{"compound": "Rb3Nd2AcSe6 (rubidium neodymium actinium selenide)", "space_group": "C2/m, #12", "method": "r2SCAN+rVV10 shifted to the HSE06 gap", "remark": "4f levels left out", "energy at which direct absorption first reaches 1 per micrometre [eV]": 3.28, "theoretical absorption onset relative to the band gap [eV]": 0.40, "energy at which direct absorption first reaches 10 per micrometre [eV]": 3.42, "α_direct at λ = 589 nm [per μm]": 0.00, "ideal solar cell efficiency for a 0.5 μm thick absorber with direct absorption only [%]": 2.1}